| Formula | Theory | Remark | Result |
|---|---|---|---|
| a single Ni adatom at a close-packed step of Ag(100) | r2SCAN+rVV10 | this method missed its lab check on barriers; the adatom is metastable, as it's lower once it enters or rearranges the surface; functionals disagree on its spin | hopping barrier on the upper terrace 0.695 eV; hopping barrier along the step's foot 0.454 eV; barrier for descending the step by a hop, from its upper edge 0.880 eV; Ehrlich-Schwoebel barrier by a hop (descent saddle less terrace saddle) 0.232 eV; barrier for descending the step by exchange, from its upper edge 0.318 eV; Ehrlich-Schwoebel barrier by exchange (descent saddle less terrace saddle) -0.329 eV |
| stepped Ir(100) surface with a single Nb adatom at a close-packed step | PBEsol | the same calculation in r2SCAN+rVV10 missed its lab check on barriers | hopping barrier on the upper terrace 1.274 eV; hopping barrier along the step's foot 0.967 eV; barrier for descending the step by a hop, from its upper edge 2.005 eV; Ehrlich-Schwoebel barrier by a hop (descent saddle less terrace saddle) 0.943 eV; barrier for descending the step by exchange, from its upper edge 1.346 eV; Ehrlich-Schwoebel barrier by exchange (descent saddle less terrace saddle) 0.284 eV |
| stepped Al(100) surface with a single Mg adatom at a close-packed step | RPBE | the same calculation in r2SCAN+rVV10 missed its lab check on barriers | hopping barrier on the upper terrace 0.393 eV; hopping barrier along the step's foot 0.187 eV; barrier for descending the step by a hop, from its upper edge 0.497 eV; Ehrlich-Schwoebel barrier by a hop (descent saddle less terrace saddle) 0.095 eV; barrier for descending the step by exchange, from its upper edge 0.426 eV; Ehrlich-Schwoebel barrier by exchange (descent saddle less terrace saddle) 0.024 eV |
| isolated Al(ads) at step B (triangular microfacet) of Ru(0001) | RPBE | the same calculation in r2SCAN+rVV10 missed its lab check on barriers | hopping barrier on the upper terrace 0.188 eV; hopping barrier along the step's foot 0.280 eV; barrier for descending the step by a hop, from its upper edge 0.556 eV; Ehrlich-Schwoebel barrier by a hop (descent saddle less terrace saddle) 0.498 eV; barrier for descending the step by exchange, from its upper edge 0.602 eV; Ehrlich-Schwoebel barrier by exchange (descent saddle less terrace saddle) 0.545 eV |
| stepped W(110) surface with a single Zn adatom at a close-packed step | PBEsol | the same calculation in r2SCAN+rVV10 missed its lab check on barriers | hopping barrier on the upper terrace 0.303 eV; hopping barrier along the step's foot 0.352 eV; barrier for descending the step by a hop, from its upper edge 0.444 eV; Ehrlich-Schwoebel barrier by a hop (descent saddle less terrace saddle) 0.203 eV |
| single niobium adatom at an A-type step, with its square microfacet, on Cu(111) | r2SCAN+rVV10 | this method missed its lab check on barriers; the adatom is metastable, as it's lower once it enters or rearranges the surface | hopping barrier on the upper terrace 0.054 eV; hopping barrier along the step's foot 0.258 eV; barrier for descending the step by a hop, from its upper edge 0.909 eV; Ehrlich-Schwoebel barrier by a hop (descent saddle less terrace saddle) 0.854 eV; barrier for descending the step by exchange, from its upper edge 0.245 eV; Ehrlich-Schwoebel barrier by exchange (descent saddle less terrace saddle) 0.191 eV |
| stepped Au(100) surface with a single Sb adatom at a close-packed step | PBEsol | the same calculation in r2SCAN+rVV10 missed its lab check on barriers | hopping barrier on the upper terrace 0.944 eV; hopping barrier along the step's foot 0.482 eV; barrier for descending the step by a hop, from its upper edge 1.205 eV; Ehrlich-Schwoebel barrier by a hop (descent saddle less terrace saddle) 0.204 eV; barrier for descending the step by exchange, from its upper edge 0.973 eV; Ehrlich-Schwoebel barrier by exchange (descent saddle less terrace saddle) -0.028 eV |
| stepped Rh(100) surface with a single Al adatom at a close-packed step | PBEsol | the same calculation in r2SCAN+rVV10 missed its lab check on barriers | hopping barrier on the upper terrace 1.009 eV; hopping barrier along the step's foot 0.665 eV; barrier for descending the step by a hop, from its upper edge 1.319 eV; Ehrlich-Schwoebel barrier by a hop (descent saddle less terrace saddle) 0.412 eV; barrier for descending the step by exchange, from its upper edge 1.176 eV; Ehrlich-Schwoebel barrier by exchange (descent saddle less terrace saddle) 0.269 eV |